DFT results

formula	space group	theory	result
U4Ni11Ga20	C2/m, monoclinic	DFT (r2SCAN)	mean Bader basin volume (U) 20.1 Å³; mean Bader basin volume (Ni) 13.8 Å³; mean Bader basin volume (Ga) 14.9 Å³
GdHBrCl	P-6m2, hexagonal	r²SCAN+rVV10 shifted to the HSE06 gap	refractive index at long wavelengths 1.97; electronic permittivity 3.88; refractive index at 589 nm 2.01; birefringence at long wavelengths 0.086; birefringence at 589 nm 0.096; Abbe number 35
Ba2B2O5	P21/c, monoclinic	DFT (r2SCAN)	energy of formation -2.97 eV per atom
Y3Ni4Ga4	Immm, orthorhombic	DFT (r2SCAN)	plasma frequency 3.95 eV; rms Fermi velocity 4.27 ×10⁵ m/s; resistivity times mean free path 14.0 ×10⁻¹⁶ Ω m²; lowest plasma frequency 2.74 eV; highest plasma frequency 4.93 eV; resistivity times mean free path along best axis 9.24 ×10⁻¹⁶ Ω m²
RbTl2RuF8	P2/m	DFT (r2SCAN)	mean Bader charge (Rb) 0.92 e; mean Bader charge (Tl) 0.89 e; mean Bader charge (Ru) 2.50 e; mean Bader charge (F) -0.65 e
La2PdCu4Ge3	P-4m2, tetragonal	DFT (r2SCAN)	width of hyperbolic range 0.00 eV; mean interband ε2 from 800 to 2500 nm 33
Na4AgTeO6	C2/c	r²SCAN shifted to the HSE06 gap	refractive index at long wavelengths 1.92; electronic permittivity 3.70; refractive index at 589 nm 2.04; birefringence at long wavelengths 0.246; birefringence at 589 nm 0.378; onset of direct absorption at 1 per μm 2.80 eV
IrCu5Ga2	Pbam, orthorhombic	DFT (r2SCAN)	states at Fermi level with spin-orbit coupling 0.30 per eV per atom
CaLaPd2Pt6B2	P6/mmm, hexagonal	DFT (r2SCAN)	resistivity times mean free path along worst axis 30.4 ×10⁻¹⁶ Ω m²
Sc3HfIr2	Pmc21, orthorhombic	DFT (r2SCAN)	elastic constant (C11) 152 GPa; elastic constant (C12) 100 GPa; elastic constant (C13) 94.7 GPa; elastic constant (C22) 161 GPa; elastic constant (C23) 69.4 GPa; elastic constant (C33) 131 GPa
SrPdIn	Pbcm	DFT (r2SCAN)	states at the Fermi level 0.44 per eV per atom
Na3Cd2PaS6	C2/m, monoclinic	DFT (r2SCAN)	electrons per atom (filled shells, Cd 4d) 10; band centre from the valence band top (filled shells, Cd 4d) -7.50 eV; electrons per atom (filled shells, Pa 6d) 2.7; electrons per atom (filled shells, Pa 5f) 1.7; band centre from the valence band top (filled shells, Pa 5f) -1.14 eV; electrons per atom (filled shells, S 3p) 4.9
Cu2RuO5	P4mm	r²SCAN+rVV10	energy of formation -0.72 eV per atom
CsRb2LuTe3	C2/m, monoclinic	r²SCAN+rVV10	electrons per atom (filled shells, Cs 5p) 6.0; band centre from the valence band top (filled shells, Cs 5p) -7.92 eV; electrons per atom (filled shells, Rb 4p) 6.0; band centre from the valence band top (filled shells, Rb 4p) -10.91 eV; electrons per atom (filled shells, Lu 5d) 1.9; electrons per atom (filled shells, Lu 4f) 14
TiV3O8	P1, triclinic	hybrid DFT (HSE06)	calculated band gap 1.89 eV
MgCoCm2O6	P21/c, monoclinic	r²SCAN+U	mean electron mass 11.00 electron masses
Ca2Pt5Ag5	Pmmm, orthorhombic	DFT (r2SCAN)	interband ε2 (0.5 eV) 25; interband ε2 (0.75 eV) 19; interband ε2 (1 eV) 25; interband ε2 (1.25 eV) 29; interband ε2 (1.5 eV) 28; interband ε2 (2 eV) 20
V2Br3Cl3	P1, triclinic	r²SCAN+U+rVV10	energy of formation -1.24 eV per atom
Sr4AgF10	R-3m	DFT (r2SCAN)	effective density of valence states at 300 K 2.6e+20 per cm³; distance to the next valence band of its spin 0.00 eV; distance to the valence top of the other spin 0.38 eV
Bi6O8F	R-3, rhombohedral	DFT (r2SCAN)	interband ε2 (0.5 eV) 6.9; interband ε2 (0.75 eV) 2.1; interband ε2 (1 eV) 1.6; interband ε2 (1.25 eV) 1.2; interband ε2 (1.5 eV) 1.4; interband ε2 (2 eV) 0.50
C18H20Cl6N2Si2	P-1	r²SCAN+rVV10	electrons per atom (filled shells, C 2p) 2.8; band centre from the valence band top (filled shells, C 2p) -5.19 eV; electrons per atom (filled shells, Cl 3p) 5.3; band centre from the valence band top (filled shells, Cl 3p) -4.43 eV
TaNbBeB	Amm2	DFT (r2SCAN)	states at the Fermi level per eV per atom of its element (Ta 5d) 0.57; states at the Fermi level per eV per atom of its element (Nb 4d) 0.68; states at the Fermi level per eV per atom of its element (B 2p) 0.063
ThCr2Si2-type BaZn2P2	-	r²SCAN shifted to the HSE06 gap	calculated onset above band gap 0.49 eV; onset of direct absorption at 10 per μm 2.64 eV; direct absorption at 589 nm 3.2 per μm; efficiency of an ideal solar cell 0.5 μm thick by direct absorption 11.3 %
CsNaSi2O5	Pna21, orthorhombic	DFT (r2SCAN)	mean Bader basin volume (Cs) 35.7 Å³; mean Bader basin volume (Na) 9.0 Å³; mean Bader basin volume (Si) 2.8 Å³; mean Bader basin volume (O) 18.2 Å³
NiCuAl	Pnma, orthorhombic	DFT (r2SCAN)	mean Bader basin volume (Ni) 15.1 Å³; mean Bader basin volume (Cu) 13.8 Å³; mean Bader basin volume (Al) 6.4 Å³
Ca3La2Au2	C2/m, monoclinic	DFT (r2SCAN)	nearest neighbours (Ca–Au) 3.05 Å; nearest neighbours (La–Au) 3.06 Å
MgZrTi2N	P4/mmm, tetragonal	DFT (r2SCAN)	field gradient Vzz (Mg) 0.24 ×10²¹ V/m²; field gradient's asymmetry (Mg) 0.00; quadrupole coupling size (Mg) 1.16 MHz; highest NQR line (Mg) 0.349 MHz; field gradient Vzz (Zr) -11.5 ×10²¹ V/m²; field gradient's asymmetry (Zr) 0.00
BiHgF5	C2/c, monoclinic	DFT (r2SCAN)	nearest neighbours (Bi–F) 2.21 Å; nearest neighbours (Hg–F) 2.23 Å
NbPt9Zn2	P4/mmm, tetragonal	DFT (r2SCAN)	states at Fermi level with spin-orbit coupling 0.67 per eV per atom; cohesive energy with spin-orbit coupling 5.14 eV/atom
LiTlHfCl6	P-31c, trigonal	r²SCAN+rVV10	field gradient Vzz (Li) -0.005 ×10²¹ V/m²; field gradient's asymmetry (Li) 0.00; quadrupole coupling size (Li) 0.0052 MHz; highest NQR line (Li) 0.0026 MHz; field gradient Vzz (Tl) -4.23 ×10²¹ V/m²; field gradient's asymmetry (Tl) 0.00
RbTlInCl3	C2/m, monoclinic	r²SCAN+rVV10	electron density of states mass 2.0 m_e; effective density of conduction states at 300 K 7.3e+19 per cm³; distance to the next conduction band 0.30 eV; hole mass 0.95 m_e; hole density of states mass 1.6 m_e; effective density of valence states at 300 K 5.3e+19 per cm³
Ba3Ga3N5	P-1	DFT (r2SCAN)	bulk modulus 93 GPa